Simulation summary

PdPt$_{3}$ (I4/mmm, no. 139), with the lattice vectors of PdCu$_{3}$ by MACE-MPA-0 (machine-learned potential) → softest optical mode frequency at q = 0 (negative if unstable) 156.1 1/cm
MgB$_{2}$C$_{2}$ (Pnnm, no. 58), [010]–[001] shear strain: +5.4% by r2SCAN+D3(BJ)-ATM → calculated bandgap energy 1.53 eV
Cs$_{2}$KRbPt$_{2}$C$_{4}$ (Cm, no. 8), -3% biaxial strain parallel to (010) by DFT-HSE06 → atomic volume 26.7 Å³/atom
MgCd4O5 (I4/m), -1% biaxial strain in the (100) plane by DFT-r2SCAN → calculated direct gap E$_{g}$,dir 1.777 eV
YCo (Cmcm, no. 63), with the lattice vectors of YGe by DFT-HSE06 → average DOS within approximately ±0.2 eV of the Fermi level 0.787 states/eV per atom, near-E$_{F}$ spin polarization -36.62 %, maximum local spin moment 1.981 μ_B
antifluorite Li$_{2}$O, uniaxial [110] strain of +0.8% by PET-OMAD-S (machine-learned potential) → E$_{strain}$ 0.228 meV per atom, uniaxial stress (tension positive) 1.153 GPa
CaPbO$_{3}$ (C2/m, no. 12) by DFT-PBEsol → effective mass of electrons 0.30 m_0
NbAs (I4$_{1}$md, no. 109) by vdW-DF3-opt2 → softest optical mode frequency at q = 0 (negative if unstable) 147.1 1/cm
Cs$_{2}$K$_{2}$ZnP$_{2}$ (R$\bar{3}$m, no. 166) by DFT-HSE06 → formation energy per atom -0.40 eV/atom
CuIn$_{2}$AsSe$_{2}$ (I$\bar{4}$m2, no. 119) by DFT-PBEsol → softest optical mode frequency at q = 0 (negative if unstable) 42.08 1/cm, direction-averaged lattice contribution to the thermal conductivity at 300 K 7.513 W/(m K), in-plane (⊥ c) lattice thermal conductivity at 300 K 8.211 W/(m K), average lattice thermal conductivity of the isotopically pure crystal at 300 K 7.551 W/(m K)
D019 Fe$_{3}$Ga (P6$_{3}$/mmc, no. 194) by DFT-PBEsol (remark: without LO-TO splitting) → highest optical phonon frequency at Γ 310 1/cm
WNb (P4$_{2}$/mmc, no. 131) by DFT-r2SCAN → average DOS within approximately ±0.2 eV of the Fermi level 0.881 states/eV per atom
ZnSiO$_{3}$ (Amm2, no. 38) by MACE-MPA-0 (machine-learned potential) → G$_{Hill}$ 43.72 GPa, Young's modulus (Voigt–Reuss–Hill average) 114.5 GPa, Poisson's ratio ν$_{H}$ in the Hill approximation 0.309, polycrystalline P-wave velocity 6.746 km/s, polycrystalline transverse sound velocity 3.548 km/s, Debye temperature from elastic constants 495.7 K
Ni3Sb (P63/mmc) by PBEsol+SOC → average DOS within approximately ±0.2 eV of the Fermi level 0.779 states/eV per atom
RuPt$_{2}$Zn (P4/mmm, no. 123) by PET-MAD-S 1.6 (machine-learned potential) → atomic volume 14.5 Å³/atom
Zn$_{5}$CdS$_{2}$Se$_{4}$ (P1, no. 1) by DFT-r2SCAN → harmonic mean of the directional hole effective masses 0.316 m_0
stannite Cu2ZnGeS4 (I-42m), +2.4% uniaxial strain along [001] by MACE-MPA-0+D3(BJ) (machine-learned potential) → softest optical mode frequency at q = 0 (negative if unstable) 74.36 1/cm
Hg2SnSiAs4 (I-4), +1% biaxial strain in the (001) plane by DFT-r2SCAN → softest optical mode frequency at q = 0 (negative if unstable) 24.26 1/cm
MgPd$_{2}$Ga (P6$_{3}$/mmc, no. 194) by DFT-r2SCAN → average DOS within approximately ±0.2 eV of the Fermi level 0.404 states/eV per atom
hcp Ru (P6$_{3}$/mmc, no. 194) by PBEsol+DMFT → largest screened d-shell local moment in the paramagnetic phase 0.053 μ_B, largest equal-time local magnetic moment of any d shell 1.585 μ_B, mass enhancement m*/m 1.184
YCuAl$_{5}$ (P4/mmm, no. 123) by HSEsol → atomic volume 17.5 Å³/atom
CoNiAg4 (P4/mmm) by DFT-PBEsol → softest optical mode frequency at q = 0 (negative if unstable) 63.74 1/cm
LuInO2F2 (Pc) by SevenNet-0 (machine-learned potential) → formation energy per atom -2.96 eV/atom
Rb$_{2}$MgGeO$_{4}$ (I$\bar{4}$, no. 82) by DFT-r2SCAN → ⟨ε$_{∞}$⟩ 2.750, mean long-wavelength refractive index 1.658, birefringence (n$_{e}$ − n$_{o}$) -0.013